Computed values

MACE-MPA-0 (machine-learned potential) predicts that NaAgGa2Te4 (space group I-4) (remark: doubtful: the cell and its end members may not have kept one structure) has an energy relative to the composition-weighted average of AgGaTe2 and NaGaTe2 in their I-42d forms of 19.82 meV atom⁻¹.